Q: What does r²SCAN+U give for KUWO6 (space group Imma)?
A: The potassium 3p occupation number per atom is 6.0, the occupied K 3p band centre relative to the VBM is -13.52 eV, the uranium 6d occupation number per atom is 1.6, the occupied U 6d band centre relative to the VBM is -3.94 eV, the uranium 5f occupation number per atom is 2.5 and the occupied U 5f band centre relative to the VBM is -1.52 eV.

Q: What does DFT (r2SCAN) give for CoCu2Al3 (space group P4/mmm)?
A: The cobalt 3d occupation number per atom is 8.1, the centre of gravity of the occupied Co 3d states with respect to the Fermi energy is -2.21 eV, the copper 3d occupation number per atom is 9.7, the centre of gravity of the occupied Cu 3d states with respect to the Fermi energy is -4.39 eV, the aluminum 3p occupation number per atom is 2.5 and the centre of gravity of the occupied Al 3p states with respect to the Fermi energy is -4.65 eV.

Q: What does DFT (r2SCAN) give for Ti4Sb2N (space group Pbam)?
A: The nitrogen 2p occupation number per atom is 4.1 and the centre of gravity of the occupied N 2p states with respect to the Fermi energy is -5.40 eV.

Task: estimate the DFT (r2SCAN) result for LaPd2BiSb (space group P4/nmm).
Answer: lanthanum 5d occupation number per atom 2.0, centre of gravity of the occupied La 5d states with respect to the Fermi energy -2.30 eV, lanthanum 4f occupation number per atom 0.2, centre of gravity of the occupied La 4f states with respect to the Fermi energy -1.70 eV, palladium 4d occupation number per atom 9.3 and centre of gravity of the occupied Pd 4d states with respect to the Fermi energy -3.26 eV

Q: What does DFT (r2SCAN) give for Y2Fe17C2 (space group C2/m)?
A: The yttrium 4d occupation number per atom is 2.3, the centre of gravity of the occupied Y 4d states with respect to the Fermi energy is -2.58 eV, the iron 3d occupation number per atom is 6.7, the centre of gravity of the occupied Fe 3d states with respect to the Fermi energy is -2.60 eV, the carbon 2p occupation number per atom is 3.5 and the centre of gravity of the occupied C 2p states with respect to the Fermi energy is -4.57 eV.

Q: What does DFT (r2SCAN) give for Hf2Ni4ZnIn (space group P-3m1)?
A: The indium 5s occupation number per atom is 1.2, the centre of gravity of the occupied In 5s states with respect to the Fermi energy is -6.69 eV, the indium 5p occupation number per atom is 2.6 and the centre of gravity of the occupied In 5p states with respect to the Fermi energy is -3.24 eV.

Task: estimate the DFT (r2SCAN) result for NaAcTiO4 (space group P4/nmm).
Answer: oxygen 2p occupation number per atom 4.9 and occupied O 2p band centre relative to the VBM -1.88 eV

Q: What does DFT (r2SCAN) give for LaFe9Ge4 (space group I4/mcm)?
A: The lanthanum 5d occupation number per atom is 2.4, the centre of gravity of the occupied La 5d states with respect to the Fermi energy is -2.43 eV, the lanthanum 4f occupation number per atom is 0.2, the centre of gravity of the occupied La 4f states with respect to the Fermi energy is -1.61 eV, the iron 3d occupation number per atom is 6.7 and the centre of gravity of the occupied Fe 3d states with respect to the Fermi energy is -2.70 eV.

Q: What does DFT (r2SCAN) give for CeCoGe (space group P4/nmm)?
A: The cerium 5d occupation number per atom is 2.5, the centre of gravity of the occupied Ce 5d states with respect to the Fermi energy is -2.11 eV, the cerium 4f occupation number per atom is 1.1, the centre of gravity of the occupied Ce 4f states with respect to the Fermi energy is -0.47 eV, the cobalt 3d occupation number per atom is 7.8 and the centre of gravity of the occupied Co 3d states with respect to the Fermi energy is -1.90 eV.

Q: What does DFT (r2SCAN) give for Pt2CuAl (space group P4/mmm)?
A: The platinum 5d occupation number per atom is 9.1, the centre of gravity of the occupied Pt 5d states with respect to the Fermi energy is -3.77 eV, the copper 3d occupation number per atom is 9.7, the centre of gravity of the occupied Cu 3d states with respect to the Fermi energy is -2.78 eV, the aluminum 3p occupation number per atom is 2.2 and the centre of gravity of the occupied Al 3p states with respect to the Fermi energy is -5.09 eV.

Q: What does DFT (r2SCAN) give for Sc2Ir5InB2 (space group P4/mbm)?
A: The scandium 3d occupation number per atom is 1.8, the centre of gravity of the occupied Sc 3d states with respect to the Fermi energy is -2.87 eV, the iridium 5d occupation number per atom is 8.0, the centre of gravity of the occupied Ir 5d states with respect to the Fermi energy is -3.42 eV, the indium 5s occupation number per atom is 1.0 and the centre of gravity of the occupied In 5s states with respect to the Fermi energy is -7.26 eV.

Task: estimate the r²SCAN+U result for CsGaUI6 (space group P-31c).
Answer: cesium 5p occupation number per atom 6.0, occupied Cs 5p band centre relative to the VBM -8.02 eV, gallium 4s occupation number per atom 1.9, occupied Ga 4s band centre relative to the VBM -3.11 eV, gallium 4p occupation number per atom 1.1 and uranium 6d occupation number per atom 2.4